Task: estimate the HSE06 result for tantalum substituting for calcium (Ta_Ca) in monocalcium aluminate [P2₁/m] (1 in every 4 substituted).
Answer: unit-cell parameter a 5.528 Å, b 3.733 Å, c 7.059 Å, doped-site bond distance d_avg, averaged over the 7 nearest neighbours 2.372 Å and change in cell volume per atom -1.352 %

Q: What does PBE0-1/3 give for ordered Hg₀.₅Zn₀.₅S₀.₇₅Se₀.₂₅ [Cm]?
A: The theoretical maximum bandgap in the neighbourhood of the Fermi energy is 2.660 eV and the theoretical electronic gap between occupied and empty levels is 2.660 eV.

Q: What does PBEsol give for nickel substituting for rhodium (Ni_Rh) in La₆RhCo [R3̄] (1 in every 4 substituted)?
A: The substitution energy is 1.0 eV.

Task: estimate the rev-vdW-DF2 result for indium substituting for silicon (In_Si) in Mo₆GaSi [Pm3̄] (1 in every 4 substituted) (remark: doubtful: it includes the strain energy of another functional's geometry).
Answer: substitution energy 2.0 eV

Task: estimate the HSE06 result for the Sc₂TiZn₃(1 1 0) surface [P4/mmm] (t_film = 6.9 Å) (remark: doubtful: it includes the strain energy of another functional's geometry).
Answer: surface energy γ 1.6 J/m²

Task: estimate the r2SCAN result for Sn substituting for As in In4P3As [Pmm2] (1 in 4).
Answer: substitution energy 1.9 eV

Task: estimate the LDA result for the Ca₂RuZn₆(0001) surface [P3̄m1] (t_film = 17.4 Å).
Answer: DOS within ~0.2 eV of E_F 0.489 states/eV per atom

Task: estimate the r2SCAN+SOC result for a neutral antimony-on-yttrium antisite defect (Sb_Y) in Y₂Sc₂CSb₂ [I4/mmm] (35 atoms per supercell).
Answer: DOS within ~0.4 eV of E_F 0.659 states/eV per atom